Compound & Symmetry & System & Method & Nearest-neighbour La–O distance, charge state +2 [Å] & Displacement of La from the lattice site in charge state +2 [Å] \\
\hline
ZnInGaO4 & R3m & La on Ga's site & HSE06 & 2.22 & 0.36 \\